Simulation summary

| compound | symmetry | method | σ_abs/V for a small spherical nanoparticle in water at λ = 400–700 nm [μm²/μm³] | σ_abs/V for a small spherical nanoparticle in water at λ = 700–1350 nm [μm²/μm³] |
|---|---|---|---|---|
| Y-Ni-Al compound Y6Ni2Al | Immm, no. 71 | r2SCAN | 19 | 5.3 |